According to r2SCAN meta-GGA, the (100) surface of KLiSO4 (Pna21) has a γ_surf of 0.38 J/m^2.
At the r2SCAN+rVV10 level, SmThN2(10-17) surface (#166) shows a γ_surf of 1.62 J/m^2.
At the r2SCAN meta-GGA level, the (310) surface of Y2MgTe4 (Fd-3m) shows a γ_surf of 0.50 J/m^2.
At the r2SCAN+rVV10 level, the (21-1) surface of Zn3Al2Te6 (C2) shows a γ_surf of 0.51 J/m^2.
At the r2SCAN meta-GGA level, ordered Mg0.5Hg0.5Te(1 0 0) surface (#122) shows a γ_surf of 0.27 J/m^2.
According to r2SCAN+rVV10, Sb3TeSe3(1 0 0) surface (#217) has a γ_surf of 0.27 J/m^2.
According to r2SCAN+rVV10, K3AsSe3(2 1 1) surface (#198) has a γ_surf of 0.36 J/m^2.
At the r2SCAN meta-GGA level, Ti2AlSi3(1 1 1) surface (#38) shows a γ_surf of 1.84 J/m^2.
At the r2SCAN+rVV10 level, Si2Te3(10-13) surface (#162) shows a γ_surf of 0.26 J/m^2.
According to GGA-PBEsol, YCrB4(0 1 0) surface (#55) has a γ_surf of 3.18 J/m^2.
At the r2SCAN meta-GGA level, CaNb2O6(3 1 0) surface (#60) shows a γ_surf of 1.08 J/m^2.
At the r2SCAN meta-GGA level, hexagonal diamond Si(11-20) surface (#194) shows a γ_surf of 1.45 J/m^2. In experiments on Si (Fd-3m), the surface energy is 1.24 J/m² (single crystal, solid-vapour).
At the r2SCAN meta-GGA level, La2IrO6(1 0 -2) surface (#14) shows a γ_surf of 0.65 J/m^2.
According to r2SCAN meta-GGA, Ti2CuSi2(2 0 -1) surface (#12) has a γ_surf of 1.85 J/m^2.
According to r2SCAN meta-GGA, Ta2AlC MAX phase(10-11) surface (#194) has a γ_surf of 2.52 J/m^2.
According to r2SCAN meta-GGA, the (11-20) surface of 4H-BaRhO3 (P63/mmc) has a γ_surf of 1.07 J/m^2.
According to r2SCAN meta-GGA, the (103) surface of Ba2Ag3InSn4 (P-4m2) has a γ_surf of 0.56 J/m^2.
At the r2SCAN meta-GGA level, Mg2InSn3(0 1 0) surface (#65) shows a γ_surf of 0.36 J/m^2.
At the r2SCAN meta-GGA level, Ca2NiPd2(0 1 1) surface (#71) (spin polarisation off) shows a γ_surf of 1.01 J/m^2.
At the r2SCAN meta-GGA level, Ca2LaRh(0 0 1) surface (#62) shows a γ_surf of 0.65 J/m^2.
At the r2SCAN meta-GGA level, the (201) surface of brannerite-type ZnV2O6 (C2/m) shows a γ_surf of 0.51 J/m^2.
According to r2SCAN meta-GGA, V2PtC(10-11) surface (#194) has a γ_surf of 2.46 J/m^2.
According to r2SCAN meta-GGA, Nb2V2C3(2 0 1) surface (#12) has a γ_surf of 2.31 J/m^2.
At the r2SCAN meta-GGA level, Pd8Ge2Si(2 0 1) surface (#12) shows a γ_surf of 1.39 J/m^2.
At the r2SCAN meta-GGA level, Mg2SiO4(11-22) surface (#164) shows a γ_surf of 1.72 J/m^2.
According to r2SCAN meta-GGA, Mo3Te4(2-1-13) surface (#148) has a γ_surf of 0.36 J/m^2.
According to r2SCAN meta-GGA, BaMg3GeN4(0 1 0) surface (#8) has a γ_surf of 1.42 J/m^2.
According to r2SCAN+rVV10, the (101) surface of SnSe2 (I-42d) has a γ_surf of 0.44 J/m^2.
According to r2SCAN meta-GGA, AuPb(21-30) surface (#194) has a γ_surf of 0.57 J/m^2.
At the r2SCAN meta-GGA level, ZrNbSi(1 1 2) surface (#62) shows a γ_surf of 2.30 J/m^2.
At the r2SCAN meta-GGA level, ErWC2(1 0 3) surface (#62) shows a γ_surf of 2.10 J/m^2.
According to r2SCAN meta-GGA, NbWMo(0 0 1) surface (#42) has a γ_surf of 2.80 J/m^2.